Computed values

Compound & Space group & Theory & Theoretical density [g/cc] & Decomposition energy (negative if stable) [meV/atom] & Cohesive energy of the solid [eV/atom] & Total density of states (TDOS) at E$_F$ [per eV per atom] & experimental value \\
\hline
ReO$_3$ (rhenium trioxide) & No. 47 & r2SCAN meta-GGA & 7.07 & 31 & 5.75 & 0.26 & ReO3 (Pm-3m): density = 7.43 g/cm³ \\